Computed values

r2SCAN+rVV10 predicts that a neutral Ta antisite on the Mo site (Ta_Mo) in CrMoTa₄ [P4/mmm] (24-atom supercell) has a density of states within about 0.4 eV of the Fermi level of 1.030 states/eV per atom. PBEsol gives Rh substituting for Zn in wurtzite ZnS [P63mc] (1 in 18) a net spin moment of the cell of 3 μB and a largest spin moment on one atom of 1.484 μB. HSE12s gives the (001) surface of Li4SeO5 [C2/c] (7.8 Å film) a theoretical band gap of 5.29 eV. r2SCAN predicts that a neutral Ag monovacancy (V_Ag) in CuAgSbS₄ [Imma] (28-atom supercell) has a mean outward shift of the defect site's first shell of neighbours of -0.083 Å and a largest shift of a host atom of 0.164 Å. r2SCAN+D3(BJ) gives Hf3VS4Se4 [Pm] (remark: doubtful: the cells may be in different spin or electronic states, so their differences needn't come from the stated change) a largest spin moment on one atom of 1.412 μB. PET-MAD-S 1.6 (machine-learned potential) gives a neutral V vacancy (site 3 of 5) in V12CuGe3 [Pmmm] (32-atom cell, from the pure elements) a formation energy of 2.25 eV. r2SCAN+D3(BJ) predicts that a two-dimensional (2D) nanosheet of TiHf₂S₄Se₂ [C2/m] (1L) has an ionization energy of 6.07 eV. r2SCAN+D3(BJ) gives MgKSbCl₆ [P312] a mean electron effective mass of 1.37 m_e. SevenNet-0 (machine-learned potential) predicts that ordered Mg₀.₈Zn₀.₂Cu [P4/mmm] has a shear modulus (Hill average) of 22.40 GPa, a Young's modulus (Hill average) of 61.34 GPa, an elastic constant C11 of 90.05 GPa, an elastic constant C12 of 72.43 GPa, an elastic constant C13 of 71.51 GPa and an elastic constant C33 of 91.53 GPa. r2SCAN gives V₅TaSi₂ [P-4m2] a density of states within about 0.4 eV of the Fermi level of 1.130 states/eV per atom, a shear modulus (Hill average) of 65.11 GPa, a Young's modulus (Hill average) of 176.5 GPa, an energy of mixing from V3Si and Ta3Si in the Pm-3n structure of 32.83 meV/atom, a Poisson's ratio (Hill average) of 0.355 and a longitudinal speed of sound in a polycrystal of 6.182 km/s. optB86b-vdW predicts that ZnHgCdSe₃(010) surface [Cm] (8.4 Å thick film) has an ionization energy of 5.68 eV. r2SCAN gives Mg incorporated on the In sublattice (Mg_In) in SnInSb₂ [R-3m] (substituted fraction x = 1/7) a density of states within about 0.4 eV of the Fermi level of 0.503 states/eV per atom. HSE06 predicts that Ni₂SiO₄ [Fd-3m] (remark: doubtful: two programs disagree under PBEsol) has a theoretical widest gap near the Fermi level of 4.652 eV and a theoretical gap between filled and empty levels of 4.652 eV. HSE06 gives ζ′-SnAu₅ a density of states within about 0.2 eV of the Fermi level of 0.221 states/eV per atom. TASK gives a neutral Cu monovacancy (V_Cu) in Zn₂Cu₂Ca₃Sb₄ [P-3m1] (44-atom supercell) a density of states within about 0.4 eV of the Fermi level of 0.090 states/eV per atom. HISS+SOC gives the (010) surface of Ba2ZnAl2 [Immm] (6.8 Å film) (remark: doubtful) a density of states within about 0.2 eV of the Fermi level of 0.713 states/eV per atom. r2SCAN gives Zn₂MgF₆(10-10) surface [P-31m] (13.3 Å thick film) an ionization energy of 8.02 eV. HSE06 predicts that a neutral Si antisite on the Sn site (Si_Sn) (next to 4 Ge) in SnGe₄Si [Pm] (supercell size: 24 atoms, reference: pure elements) (remark: doubtful: it includes the strain energy of another functional's geometry) has a formation energy of -0.07 eV. HSE06 gives WMgCa₂N₄(010) surface [Pmn2₁] (12.8 Å thick film) a theoretical band gap of 2.43 eV. r2SCAN+SOC predicts that a two-dimensional (2D) nanosheet of Cu₂Sb₂Se₅ has a work function of 5.59 eV. N12 gives Sn incorporated on the Ru sublattice (Sn_Ru) in RuBiF₆ [R-3] (substituted fraction x = 1/4) a net spin moment of the cell of 2 μB and a largest spin moment on one atom of 0.565 μB. MACE-MPA-0 (machine-learned potential) gives ordered Ga₀.₈Al₀.₂P₀.₆As₀.₄ [R3m] a volume of 21.9 Å³/atom. r2SCAN+rVV10 gives As incorporated on the Sn sublattice (As_Sn) in Sn₄AgAu [C2/m] (substituted fraction x = 1/16) a density of states within about 0.4 eV of the Fermi level of 0.390 states/eV per atom. AM05 gives a neutral W antisite on the Ta site (W_Ta) in WNb₂TaC₃ [R3m] (28-atom supercell) a density of states within about 0.4 eV of the Fermi level of 0.439 states/eV per atom.